With RPBE, we obtain for Mg2Rh [I4/mmm, No. 139] (remark: not checked against measurements) a total EPC strength λ of 0.167, a transport e-ph coupling strength in the a direction, λtr,a of 0.161, a transport electron-phonon coupling strength λtr for current along c of 0.176 and an ω_log of 15.5 meV. With r²SCAN, we obtain for Pd5AgP [P4/mmm] (remark: not checked against measurements) a total EPC strength λ of 0.203, a transport e-ph coupling strength in the a direction, λtr,a of 0.206, a transport electron-phonon coupling strength λtr for current along c of 0.221 and an ω_log of 14.5 meV. Calculations on NiCuSb2 [P-3m1, No. 164] with GGA-PBEsol (remark: not checked against measurements) yield a total EPC strength λ of 0.300, a transport e-ph coupling strength in the a direction, λtr,a of 0.305, a transport electron-phonon coupling strength λtr for current along c of 0.314 and an ω_log of 12.7 meV. Calculations on RhZn [Pm-3m] with GGA-PBEsol (remark: not checked against measurements) yield a total EPC strength λ of 0.195, an electron–phonon transport coupling parameter of 0.207 and an ω_log of 13.9 meV. With r2SCAN + spin-orbit coupling, we obtain for LuGe2 [Cmcm] (remark: not checked against measurements) a total EPC strength λ of 0.636, a transport e-ph coupling strength in the a direction, λtr,a of 0.743, a transport electron-phonon coupling constant λtr along b of 0.640, a transport electron-phonon coupling strength λtr for current along c of 0.715 and an ω_log of 13.4 meV. Calculations on YPd2Si2 [I4/mmm] with RPBE (remark: not checked against measurements) yield a total EPC strength λ of 0.377, a transport e-ph coupling strength in the a direction, λtr,a of 0.428, a transport electron-phonon coupling strength λtr for current along c of 0.376 and an ω_log of 15.9 meV. With r²SCAN, we obtain for ScRh3 [Pm-3m, No. 221] (remark: not checked against measurements) a total EPC strength λ of 0.447, an electron–phonon transport coupling parameter of 0.497 and an ω_log of 17.5 meV. Calculations on Ni5Al3 [Cmmm, No. 65] (with the a axis shorter than b) with GGA-PBEsol (remark: not checked against measurements) yield a total EPC strength λ of 0.188, a transport e-ph coupling strength in the a direction, λtr,a of 0.213, a transport electron-phonon coupling constant λtr along b of 0.209, a transport electron-phonon coupling strength λtr for current along c of 0.193 and an ω_log of 20.9 meV. Calculations on PtCd [P4/mmm] with r²SCAN (remark: not checked against measurements) yield a total EPC strength λ of 0.163, a transport e-ph coupling strength in the a direction, λtr,a of 0.182, a transport electron-phonon coupling strength λtr for current along c of 0.161 and an ω_log of 9.56 meV. With RPBE, we obtain for ScCu2 [I4/mmm, No. 139] (remark: not checked against measurements) a total EPC strength λ of 0.205, a transport e-ph coupling strength in the a direction, λtr,a of 0.234, a transport electron-phonon coupling strength λtr for current along c of 0.200 and an ω_log of 14.9 meV. With GGA-PBEsol, we obtain for Au2Be [I4/mmm, No. 139] (remark: not checked against measurements) a total EPC strength λ of 0.412, a transport e-ph coupling strength in the a direction, λtr,a of 0.439, a transport electron-phonon coupling strength λtr for current along c of 0.445 and an ω_log of 12.1 meV. Calculations on Li5Ni3N3 [P-62m, No. 189] with RPBE (remark: not checked against measurements) yield a total EPC strength λ of 0.0790, a transport e-ph coupling strength in the a direction, λtr,a of 0.0814, a transport electron-phonon coupling strength λtr for current along c of 0.0719 and an ω_log of 29.7 meV. With r2SCAN + spin-orbit coupling, we obtain for Al8Mo3 [C2/m, No. 12] (remark: not checked against measurements; it has a gap in HSE06, so may be no metal) a total EPC strength λ of 0.0700, a λtr,xx (along a) of 0.0575, a λtr,yy (along b) of 0.0574, a zz component of the transport electron-phonon coupling constant λtr of 0.0551 and an ω_log of 29.1 meV. With r2SCAN + spin-orbit coupling, we obtain for alpha-Pt2Si (remark: not checked against measurements) a total EPC strength λ of 0.281, a transport e-ph coupling strength in the a direction, λtr,a of 0.178, a transport electron-phonon coupling strength λtr for current along c of 0.395 and an ω_log of 11.6 meV. Calculations on Al2NiSc [Cmcm, No. 63] with GGA-PBEsol (remark: not checked against measurements) yield a total EPC strength λ of 0.250, a transport e-ph coupling strength in the a direction, λtr,a of 0.255, a transport electron-phonon coupling constant λtr along b of 0.318, a transport electron-phonon coupling strength λtr for current along c of 0.229 and an ω_log of 22.3 meV. With RPBE, we obtain for B2 IrAl [Pm-3m, No. 221] (remark: not checked against measurements) a total EPC strength λ of 0.104, an electron–phonon transport coupling parameter of 0.0714 and an ω_log of 14.7 meV. Calculations on AlB2-type TaB2 [P6/mmm, No. 191] with r2SCAN + spin-orbit coupling (remark: not checked against measurements; the phonons aren't converged) yield a total EPC strength λ of 1.16, a transport e-ph coupling strength in the a direction, λtr,a of 1.08, a transport electron-phonon coupling strength λtr for current along c of 1.15 and an ω_log of 18.3 meV. Calculations on Cu3Au-type Mg3In with r²SCAN (remark: not checked against measurements) yield a total EPC strength λ of 0.372, an electron–phonon transport coupling parameter of 0.331 and an ω_log of 13.5 meV. When Pb (Fm-3m) is measured, the electron–phonon coupling constant is 1.5. Calculations on hcp Pb [P63/mmc] with GGA-PBEsol (remark: not checked against measurements; the phonons aren't converged; the lattice has imaginary phonons at 295 K in one or more functionals) yield a total EPC strength λ of 1.19, a transport e-ph coupling strength in the a direction, λtr,a of 1.03, a transport electron-phonon coupling strength λtr for current along c of 0.999 and an ω_log of 5.13 meV. Calculations on YCu2Si2 [I4/mmm] with r2SCAN + spin-orbit coupling (remark: not checked against measurements) yield a total EPC strength λ of 0.225, a transport e-ph coupling strength in the a direction, λtr,a of 0.240, a transport electron-phonon coupling strength λtr for current along c of 0.231 and an ω_log of 22.3 meV. Experiment gives Re (P63/mmc) an electron–phonon coupling constant of 0.46 (by McMillan's formula). With GGA-PBEsol, we obtain for hcp Re (remark: not checked against measurements; the lattice has imaginary phonons at 295 K in one or more functionals) a total EPC strength λ of 0.667, a transport e-ph coupling strength in the a direction, λtr,a of 0.611, a transport electron-phonon coupling strength λtr for current along c of 0.694 and an ω_log of 15.5 meV. With r2SCAN + spin-orbit coupling, we obtain for Sc3MgRu2 [P4/mmm, No. 123] (remark: not checked against measurements) a total EPC strength λ of 0.243, a transport e-ph coupling strength in the a direction, λtr,a of 0.235, a transport electron-phonon coupling strength λtr for current along c of 0.236 and an ω_log of 18.4 meV. Calculations on Heusler Ni2HfAl [Fm-3m] with r2SCAN + spin-orbit coupling (remark: not checked against measurements) yield a total EPC strength λ of 0.704, an electron–phonon transport coupling parameter of 0.781 and an ω_log of 10.4 meV. With r2SCAN + spin-orbit coupling, we obtain for L10 PtZn [P4/mmm, No. 123] (remark: not checked against measurements) a total EPC strength λ of 0.163, a transport e-ph coupling strength in the a direction, λtr,a of 0.154, a transport electron-phonon coupling strength λtr for current along c of 0.189 and an ω_log of 11.9 meV.